First-principles data

When an ordered monolayer of the silanetriol C12H12O3Si (O-H* + R-Si(OH)3 → O-Si(OH)2R* + H2O, R = biphenyl-4-yl) on hydroxyl-terminated α-Al$_2$O$_3$(0001) (bridging OH, 15.3 nm⁻²) (grafting density 5.11 molecules/nm², 2 per simulation cell) is calculated with rev-vdW-DF2 (remark: this kind of calculation missed its lab check; the silanes aren't cross-linked), the monolayer thickness (top atom of the uncoated surface to top atom of the molecules, excluding H) is 10.7 Å.

When an ordered monolayer of the thiol C6H6S (R-SH → RS* + H*, R = phenyl, H* on a surface anion) on uncoated Cu$_2$O(111) substrate (grafting density 3.23 molecules/nm², 1 per simulation cell) is calculated with rev-vdW-DF2 (remark: this kind of calculation missed its lab check; a non-stoichiometric surface may be more stable; includes a rearrangement of the surface), the monolayer thickness (top atom of the uncoated surface to top atom of the molecules, excluding H) is 4.1 Å.

We ran rev-vdW-DF2 on an ordered monolayer of the silanetriol C6H3F5O3Si (O-H* + R-Si(OH)3 → O-Si(OH)2R* + H2O, R = pentafluorophenyl) on α-cristobalite SiO$_2$(101) surface with 4.9 single silanol groups per nm² (grafting density 2.45 molecules/nm², 1 per simulation cell) (remark: this kind of calculation missed its lab check; the silanes aren't cross-linked) and found that its monolayer thickness (top atom of the uncoated surface to top atom of the molecules, excluding H) is 5.2 Å.

We ran rev-vdW-DF2 on an ordered monolayer of the thiol C12H10S (R-SH → RS* + ½ H2, R = biphenyl-4-yl) on bare W(110) (3.54 molecules per nm², 1 per cell) (remark: this kind of calculation missed its lab check) and found that its monolayer thickness (top atom of the uncoated surface to top atom of the molecules, excluding H) is 8.3 Å.

We ran rev-vdW-DF2 on an ordered monolayer of the thiol C4H10S (R-SH → RS* + H*, R = butyl, H* on a surface anion) on bare rutile TiO2(110) (grafting density 2.61 molecules/nm², 1 per simulation cell) (remark: this kind of calculation missed its lab check; sensitive to the slab's thickness) and found that its monolayer thickness (top atom of the uncoated surface to top atom of the molecules, excluding H) is 3.8 Å.

We ran rev-vdW-DF2 on an ordered monolayer of the phosphonic acid C18H39O3P (R-PO(OH)2 → RPO3H* + ½ H2, R = octadecyl) on (110) face of bare molybdenum (grafting density 3.58 molecules/nm², 1 per simulation cell) (remark: this kind of calculation missed its lab check) and found that its monolayer thickness (top atom of the uncoated surface to top atom of the molecules, excluding H) is 18.2 Å.

When an ordered monolayer of the phosphonic acid C8H19O3P (R-PO(OH)2 → RPO3H* + ½ H2, R = octyl) on (111) face of bare gold (grafting density 3.43 molecules/nm², 1 per simulation cell) is calculated with rev-vdW-DF2 (remark: this kind of calculation missed its lab check; without the herringbone reconstruction), the monolayer thickness (top atom of the uncoated surface to top atom of the molecules, excluding H) is 9.3 Å.

When an ordered monolayer of the carboxylic acid C9H18O2 (R-COOH → RCOO* + H*, R = octyl, H* on a surface anion) on bare m-ZrO$_2$($\bar{1}$11) surface (grafting density 2.25 molecules/nm², 1 per simulation cell) is calculated with rev-vdW-DF2 (remark: this kind of calculation missed its lab check), the monolayer thickness (top atom of the uncoated surface to top atom of the molecules, excluding H) is 4.6 Å.